At the r2SCAN on r2SCAN+rVV10 geometries level, an O atom (in C4H10AlO; bonded to C and Al; accepting an H bond from O) of the adsorbed product of the step O-H* + AlMe2(OiPr) → O-AlMe(OiPr)* + CH4 on hydroxylated α-Al2O3(0001), with 15.3 bridging OH per nm² (coverage 0.73 per nm²) (remark: the product may have lower forms) shows a Bader electron gain ΔN of the adsorbate in response to core ionization (overestimates the transferred charge) of 0.14.

According to rev-vdW-DF2, the elementary step N2H4* + F* ⟶ NH2NH* + HF* on F-precovered Ir(211) at 12.8 F per nm² (A = 1.09 nm²) (remark: this method missed its lab check on clean surfaces' barriers; the layer rearranges into a higher form than its reference, and a lower one may exist; an adsorbed state may be short-lived) has an E_a,rev (from separately adsorbed products) of 0.74 eV.

At the DFT-HSE06 level, C on O's site next to interstitial K in α-quartz SiO2 (P3221) (in its lowest form at each charge) (remark: depends on the cell's size; not checked against measurements) shows a pressure coefficient of ε(+1/0) − E_V of -95 meV/GPa and a d[E_C − ε(+1/0)]/dP of 200 meV/GPa.

At the BEEF-vdW on rev-vdW-DF2 geometries level, an ordered monolayer of the alkyne C14H26 (R-C≡CH → RCC* + ½ H2, R = dodecyl) on adsorbate-free Al(111) surface (packing density 4.84 molecules/nm², 1 per supercell) (remark: not checked against measurements) shows a work function of the bare surface of 4.32 eV.

According to rev-vdW-DF2, Si(OEt)4 adsorbed on W(110), with half a layer of O in threefold hollows (2×1) (molecular adsorbate, areal density 0.88 nm⁻²) has a shortest bond from adsorbate O to surface W of 2.60 Å.

According to harmonic transition-state theory on optB88-vdW//rev-vdW-DF2, SiF4* dissociation to SiF3* + F* over Si-precovered, Si-terminated Mo3Si(110) (14.8 adatoms/nm²) (A = 1.35 nm²) (remark: the same calculation in rev-vdW-DF2 missed its lab check on clean surfaces' barriers; the surface itself rearranges; the layer rearranges into a higher form than its reference, and a lower one may exist; an adsorbed state may be short-lived; the layer has a lower arrangement that the search missed) has a log10 of the reverse rate constant in s⁻¹ at 300 °C, per site at unit coverages of -5.3.

At the DD-RSH-CAM level, Sc at the Cd position in zinc-blende CdS (F-43m) (remark: a further charge may be stable; this method missed its lab check) shows a most positive stable charge state of 1 e and a lowest charge state that is stable of 0.00 e.

According to DD-PBE0 on HSE06 geometries, Os at the Zr position in monoclinic ZrO2 (charge +3, spin 1/2, about C1 symmetry, nucleus: O with 1 Os at 1.94 Å and 3 Zr at 2.28 to 2.49 Å, 1.94 Å from the atom with the most spin) has a ¹⁷O A_iso of -5.58 MHz, an electron–nuclear dipolar coupling constant T for ¹⁷O (A∥ = A_iso + 2T) of -16.0 MHz, a ¹⁷O quadrupolar coupling constant C_Q of -6.68 MHz and a site spin magnetisation (Voronoi-cell integration) of 0.083 electrons.